Calculations on ZrBe3 [R-3m, rhombohedral] with r²SCAN yield an average volume per atom of 12 Å3/atom. Calculations on CaTa2Ni4 [P4/mmm, tetragonal] with r²SCAN yield an average volume per atom of 17 Å3/atom.